Calculated properties

We ran HSE06 on r2SCAN geometries on an O atom (bonded to 3 In and 1 Zn; 3.57 Å from the defect) at interstitial H (charge +1; as a hydroxyl; nearest metals In at 2.5 Å, In at 2.5 Å, In at 2.8 Å, In at 3.0 Å and In at 3.3 Å) in amorphous In-Ga-Zn oxide (In:Ga:Zn = 4:1:1) (remark: such values missed their lab check; a learned potential made the glass) and found that its nuclear quadrupole coupling constant C_Q of ¹⁷O is -2.33 MHz.
When the reaction Cl(g) + H* → HCl(g) (abstraction by a radical) at a surface Si atom on hydrogen-terminated 4H-SiC(0001) surface (computational cell spanning 0.98 nm^2) is calculated with HSE06-D3(BJ)//r2SCAN+rVV10 (remark: not checked against measurements), the net energy change from isolated reactants to isolated products is -0.62 eV, the relative energy of the adsorbed product state before desorption (separated reactants = 0) is -0.92 eV and the ΔE for desorption of the volatile product is 0.31 eV.
We ran r2SCAN+rVV10//rev-vdW-DF2 on the reaction PtCl2(CO)2* → PtCl2(CO)* + CO* on Si-terminated PtSi(011) (axes b < a < c) precovered with 5.7 Cl per nm² (periodic surface cell of 1.58 square nanometres) (remark: the same calculation in rev-vdW-DF2 missed its lab check on clean surfaces' barriers; the saddle has no imaginary mode on a rigid slab; the surface itself rearranges; the layer rearranges into a higher form than its reference, and a lower one may exist; it binds differently on the clean surface; the clean surface's value is doubtful) and found that its change in transition-state energy from the clean surface, with both energies relative to the gas is 2.75 eV.
We ran r2SCAN meta-GGA on a Zn atom (neighbours O at 1.90, 1.98 and 1.98 Å; H at 1.67 Å; nearest metal Zn at 2.82 Å; 1.67 Å from the defect) at an O vacancy holding one H (charge +1; as H on metal; the missing O was bonded to 1 In and 3 Zn; nearest metals Zn at 1.8 Å, In at 2.1 Å, Zn at 2.5 Å, Zn at 2.6 Å and Zn at 2.9 Å) in amorphous InZnO_x (In/Zn = 1/3) (remark: not checked against measurements; a learned potential made the glass; without the cell's charged background, about 0.2 eV higher per unit of positive charge; with the core hole its sign may differ) and found that its ΔEB(Zn 1s, initial state) with respect to the pristine-film Zn average is 0.45 eV and its initial-state Zn 1s core-level binding energy shift relative to the same atom in the defect-free structure is 0.73 eV.
When an interstitial Cs solute atom in hydrogen-containing amorphous silicon nitride (SiN:H, 20% H) (charge state q = +1, arithmetic mean over cells) is calculated with r2SCAN meta-GGA (remark: the glass is a bond-switching model), the deformation energy of the glass at the diffusion transition state is 2.98 eV.
When SiHCl2 adsorbed on Si-terminated tetragonal MoSi2(112) precovered with 3.6 (Cp) per nm² (periodic surface cell of 1.65 square nanometres) is calculated with RPBE//rev-vdW-DF2 (remark: the same calculation in rev-vdW-DF2 missed its lab check on clean surfaces; the layer rearranges into a higher form than its reference, and a lower one may exist; the search may have missed a lower arrangement of the layer), the E_f [HCl(g)/SiH4(g)/H2(g) reference] is -0.25 eV.
We ran HSE06 on r2SCAN+rVV10 geometries on Li+Ta co-substituted rocksalt AlN (cation-site fractions: 4.17% Li, 4.17% Ta) (fully relaxed, single Al44Li2Ta2N48 SQS) (remark: not checked against measurements) and found that its VBM relative to wurtzite, aligned at the anions is 0.24 eV and its conduction band minimum relative to that of the wurtzite phase, anion-aligned is -0.47 eV.
When W diffusing by the vacancy mechanism in AlIr in Pm-3m, No. 221 (substituting for Ir, as a complex with a vacant Ir site) is calculated with optB86b-vdW on r2SCAN geometries (remark: not checked against measurements; a structure wasn't relaxed in its final electronic state; an upper bound; activation energies built on it missed their lab check), the activation energy for migration in three dimensions is 4.55 eV and the energy of the highest solute–vacancy exchange transition state above the lowest-energy solute–vacancy pair is 4.29 eV.
When a Zn atom (bonded to 4 O at 1.90 to 1.99 Å) in amorphous InGaZnO_x (In/Ga/Zn molar ratio 1/1/4) (sample 6, generated by quenching, no defect introduced) is calculated with HSE06 on r2SCAN geometries (remark: such values missed their lab check; a learned potential made the glass; the sign means little, as η is near 1), the ⁶⁷Zn NMR quadrupolar coupling parameter C_Q is -14.2 MHz.
When the Zr-Hf pair (Zr_Si–Hf_Si) in α-quartz SiO2 (charge -1, spin 1/2, about C1 symmetry, nucleus: Si with 4 O at 1.58 to 1.63 Å, 5.16 Å from the atom with the most spin) is calculated with r2SCAN on HSE06 geometries (remark: a lower, rearranged state exists), the net spin within the atom's Voronoi cell is 0.004 electrons.
When an O atom (bonded to 2 In, 1 Ga and 1 Zn; to 1 In, 1 Ga and 1 Zn without the defect; 2.57 Å from the defect) at interstitial H (charge -1; as H on metal; nearest metals In at 2.0 Å, In at 2.0 Å, Zn at 2.6 Å, Zn at 3.0 Å and Ga at 3.2 Å) in amorphous InGaZnO_x (In/Ga/Zn molar ratio 5/1/3) is calculated with r2SCAN meta-GGA (remark: such values missed their lab check; a learned potential made the glass; usually not the lowest form at this charge; the sign means little, as η is near 1), the nuclear quadrupole coupling constant C_Q of ¹⁷O is -2.97 MHz and the quadrupolar asymmetry parameter ηQ is 0.90.
When an O atom (neighbours Zn at 1.89 Å (which has 4 O), In at 2.07 Å (5 O), In at 2.23 Å (5 O)) in InGaZnO4 in a low-density amorphous state at 4.75 g/cm³ (pristine, quenched model 6, 1 eV broadening, energies calibrated against the measured ZnO peak) is calculated with LAK with a full core hole on r2SCAN geometries (remark: such values missed their lab check; a learned potential made the glass), the O K-edge onset energy (σ = 0.25 Mb) is 530.82 eV, the centre of gravity of the oxygen K-edge X-ray absorption spectrum over 528–548 eV is 538.06 eV, the O K-edge XAS peak position (1st of 4 peaks) is 532.3 eV, the O K-edge absorption peak energy (2nd of 4 peaks) is 533.9 eV, the energy of the 3rd of 4 peaks in the O K-edge XAS spectrum is 537.8 eV and the energy of the 4th of 4 peaks in the oxygen K-edge X-ray absorption spectrum is 545.2 eV.
When a hydroxyl's O at interstitial H (charge +1) in amorphous GaZnO_x (Ga/Zn = 1/1) is calculated with r2SCAN ΔSCF (remark: a learned potential made the glass; without the cell's charged background, about 0.2 eV higher per unit of positive charge; some sites include a lasting rearrangement of the glass), the mean O 1s binding energy of the 5 sites bound to 3 Zn minus that of all O atoms in the defect-free film is 1.62 eV.
When interstitial W in monoclinic HfO2 in P21/c (net spin 0 μB at charge +6 and 1 μB at charge +5) is calculated with r2SCAN meta-GGA (remark: an unsure charge correction; the host also self-traps holes; such energies were too low in their lab check), the vertical hole photoionization energy of the defect in charge state +6 is 1.25 eV.
When the vapor-phase conversion of HfHCl3 and SiH4 into HfH2Cl2 and SiH3Cl by exchange of ligands is calculated with PBE0-D3(BJ)//ωB97X-D3(BJ) (remark: not checked against measurements; the saddle lies below the separated products), the enthalpy of activation at 298 K (singlet pathway, from separated reactants) is 90.2 kJ/mol.
We ran RPBE on r2SCAN geometries on Ti-site Hf in Ti2CN in I41/amd, No. 141 (ordered alloy) (remark: not checked against measurements) and found that its solution energy of Hf relative to bulk Hf and bulk Ti is 0.27 eV.